{"compound": "SnPtS₂Se₂", "space_group": "Pm, #6", "system": "freestanding sheet, 1 layer thick", "method": "HSE06@PBE", "remark": "doubtful", "electron affinity [eV]": 4.33}
{"compound": "SbP", "system": "neutral Sb vacancy in a sheet, under +4.5% of biaxial strain in its plane, 32-atom cell, Sb-rich", "method": "DFT-PBE", "formation enthalpy [eV]": 0.77}
{"compound": "BaSrInTaO₆", "space_group": "I4/mmm, #139", "method": "DFT-PBE", "crystallographic density Dx [g/cm3]": 7.037, "average distance from each atom to its closest neighbor [angstrom]": 2.185, "cell parameter a [angstrom]": 5.858, "unit-cell edge length c [angstrom]": 16.96, "mean separation ⟨d⟩ between barium and its 12 closest neighbors [angstrom]": 2.958, "mean separation ⟨d⟩ between strontium and its 12 closest neighbors [angstrom]": 2.969}
{"compound": "InGaSe₂", "space_group": "R3m, #160", "system": "freestanding sheet, 4-layer slab", "method": "DFT-r2SCAN", "remark": "doubtful", "ionization potential (IP) [eV]": 5.95}
{"compound": "KAu₄SnGe", "space_group": "Ima2, #46", "method": "PBE+D3(BJ)", "DOS near EF (about ±0.4 eV) [states/eV per atom]": 0.331}
{"compound": "YSc₂In₂N₅", "space_group": "R3m, #160", "method": "DFT-PBE", "cell parameter a [angstrom]": 3.327, "unit-cell edge length c [angstrom]": 39.87}
{"compound": "B2 cobalt aluminide", "system": "(1 1 0) face, 14.1 Å slab", "method": "PET-OMat-S (machine-learned potential)", "surface energy σ [J/m2]": 2.08}
{"compound": "WMoS₃Te", "space_group": "P3m1, #156", "system": "W-site Sb (next to 3 S and 3 Te), 1/6 substitution", "method": "SevenNet-0+D3(BJ) (machine-learned potential)", "energy of substitution [eV]": 2.23}